formula & case & theory & remark & result \\
\hline
bare Cu(111) substrate & ordered monolayer of the phosphonic acid C12H11O3P (R-PO(OH)2 → RPO3H* + ½ H2, R = biphenyl-4-yl), 2-molecule cell, 4.55 molecules/nm² & rev-vdW-DF2 & not checked against measurements & average reaction energy per adsorbate (uncoated surface and gas as reference, negative = favourable) -1.86 eV; reaction energy per unit area relative to the uncoated surface and gas-phase molecules (negative = favorable) -8.5 eV/nm²; bare-substrate work function 5.07 eV \\
bare Ru(0001) substrate & ordered monolayer of the carboxylic acid C3H6O2 (R-COOH → RCOO* + ½ H2, R = ethyl), 2-molecule cell, 4.54 molecules/nm² & r2SCAN+rVV10 on rev-vdW-DF2 geometries & not checked against measurements & average reaction energy per adsorbate (uncoated surface and gas as reference, negative = favourable) -1.72 eV; bare-substrate work function 5.16 eV \\
SiO$_{2}$(101) (α-cristobalite, 4.9 single Si-OH/nm²) & ordered monolayer of the aminosilane C16H21NSi (O-H* + R-SiMe2(NMe2) → O-SiMe2R* + HNMe2, R = biphenyl-4-yl), 2-molecule cell, 2.45 molecules/nm² & BEEF-vdW on rev-vdW-DF2 geometries & not checked against measurements & average reaction energy per adsorbate (uncoated surface and gas as reference, negative = favourable) -1.20 eV \\
pristine ($\bar{1}$11) facet of monoclinic-phase HfO$_{2}$ & ordered monolayer of the thiol C18H38S (R-SH → RS* + H*, R = octadecyl, H* on a surface anion), 2-molecule cell, 4.58 molecules/nm² & rev-vdW-DF2 & not checked against measurements; protons moved, so the layer isn't quite the equation's product & average reaction energy per adsorbate (uncoated surface and gas as reference, negative = favourable) -2.58 eV; reaction energy per unit area relative to the uncoated surface and gas-phase molecules (negative = favorable) -11.8 eV/nm² \\
bare (101)-oriented anatase TiO$_{2}$ substrate & ordered monolayer of the carboxylic acid C19H38O2 (R-COOH → RCOO* + H*, R = octadecyl, H* on a surface anion), 2-molecule cell, 5.17 molecules/nm² & BEEF-vdW on rev-vdW-DF2 geometries & not checked against measurements & average reaction energy per adsorbate (uncoated surface and gas as reference, negative = favourable) -2.01 eV \\
α-Al$_{2}$O$_{3}$ (surface orientation (0001), no adsorbates) & ordered monolayer of the carboxylic acid C13H23F3O2 (R-COOH → RCOO* + H*, R = 12,12,12-trifluorododecyl, H* on a surface anion), 1-molecule cell, 2.56 molecules/nm² & r2SCAN+rVV10 on rev-vdW-DF2 geometries & not checked against measurements & average reaction energy per adsorbate (uncoated surface and gas as reference, negative = favourable) -3.12 eV \\
bare Mo(110) substrate & ordered monolayer of the alkyne C12H5F17 (R-C≡CH → RCC* + ½ H2, R = 1H,1H,2H,2H-perfluorodecyl), 1-molecule cell, 2.38 molecules/nm² & r2SCAN+rVV10 on rev-vdW-DF2 geometries & not checked against measurements & average reaction energy per adsorbate (uncoated surface and gas as reference, negative = favourable) -4.55 eV; bare-substrate work function 4.76 eV \\
bare W(110) & ordered monolayer of the thiol C11H24OS (R-SH → RS* + ½ H2, R = 11-hydroxyundecyl), 3.54 molecules per nm², 1 per cell & BEEF-vdW on rev-vdW-DF2 geometries & not checked against measurements & average reaction energy per adsorbate (uncoated surface and gas as reference, negative = favourable) -2.94 eV; bare-substrate work function 5.05 eV \\
bare Cu2O(111) & ordered monolayer of the sulfonic acid C8H18O3S (R-SO3H → RSO3* + H*, R = octyl, H* on a surface anion), 3.23 molecules per nm², 1 per cell & r2SCAN+rVV10 on rev-vdW-DF2 geometries & not checked against measurements; a non-stoichiometric surface may be more stable; includes a rearrangement of the surface & average reaction energy per adsorbate (uncoated surface and gas as reference, negative = favourable) -2.83 eV \\
bare Co(0001) & ordered monolayer of the phosphonic acid C6H7O3P (R-PO(OH)2 → RPO3* + H2, R = phenyl), 3.17 molecules per nm², 1 per cell & r2SCAN+rVV10 on rev-vdW-DF2 geometries & not checked against measurements & average reaction energy per adsorbate (uncoated surface and gas as reference, negative = favourable) -1.79 eV; bare-substrate work function 5.10 eV \\
pristine (001) facet of monoclinic-phase WO$_{3}$ & ordered monolayer of the phosphonic acid C6H7O3P (R-PO(OH)2 → RPO3H* + H*, R = phenyl, H* on a surface anion), 1-molecule cell, 1.84 molecules/nm² & BEEF-vdW on rev-vdW-DF2 geometries & not checked against measurements; protons moved, so the layer isn't quite the equation's product & average reaction energy per adsorbate (uncoated surface and gas as reference, negative = favourable) -1.64 eV \\
bare Pt(111) substrate & ordered monolayer of the thiol C8H18S (R-SH → RS* + ½ H2, R = octyl), 2-molecule cell, 4.28 molecules/nm² & optB88-vdW on rev-vdW-DF2 geometries & not checked against measurements & average reaction energy per adsorbate (uncoated surface and gas as reference, negative = favourable) -2.30 eV \\
bare wurtzite ZnO(10-10) & ordered monolayer of the phosphonic acid C7H9O3P (R-PO(OH)2 → RPO3H* + H*, R = benzyl, H* on a surface anion), 2.39 molecules per nm², 2 per cell & optB88-vdW on rev-vdW-DF2 geometries & not checked against measurements; protons moved, so the layer isn't quite the equation's product & average reaction energy per adsorbate (uncoated surface and gas as reference, negative = favourable) -4.18 eV \\
unfunctionalized TiN(100) & ordered monolayer of the amine C6H7N (R-NH2 → RNH2*, R = phenyl), 2-molecule cell, 3.2 molecules/nm² & BEEF-vdW on rev-vdW-DF2 geometries & not checked against measurements & average reaction energy per adsorbate (uncoated surface and gas as reference, negative = favourable) -0.82 eV; bare-substrate work function 3.14 eV \\
bare Ag(111) substrate & ordered monolayer of the thiol C12H10S (R-SH → RS* + ½ H2, R = biphenyl-4-yl), 2-molecule cell, 3.97 molecules/nm² & BEEF-vdW on rev-vdW-DF2 geometries & not checked against measurements; without the metal adatoms that real thiolates bind & average reaction energy per adsorbate (uncoated surface and gas as reference, negative = favourable) -0.78 eV \\